crystal & symmetry & method & r2SCAN volume at 300 K including vibrational effects [A^3/atom] \\
\hline
cubic MnCu₄Sn & F4̄3m & r2SCAN, at 300 K with vibrations & 14.07 \\
rhombohedral MgP₂N₄ & R3̄ & r2SCAN, at 300 K with vibrations & 10.86 \\
trigonal MgCu₆Zn₅ & P3̄m1 & r2SCAN, at 300 K with vibrations & 13.05 \\
tetragonal PaC₂ (protactinium dicarbide) & I4/mmm & r2SCAN, at 300 K with vibrations & 13.46 \\